{"compound": "InGaP2", "space_group": "P-42c", "method": "QSGW with the vertex", "band gap by QSGW with the vertex [eV]": 1.95, "least direct gap by QSGW with the vertex [eV]": 1.95, "experimental value": "Ga0.5In0.5P (alloy, F-43m): band gap = 1.9 eV (298 K, direct, disordered, lattice-matched to GaAs, spectroscopic ellipsometry); InGaP2 (phase not stated): band gap = 1.8 eV"}
{"compound": "PbTiO4", "space_group": "P2/c", "method": "QSGW with the vertex", "band gap by QSGW with the vertex [eV]": 3.82, "least direct gap by QSGW with the vertex [eV]": 4.11}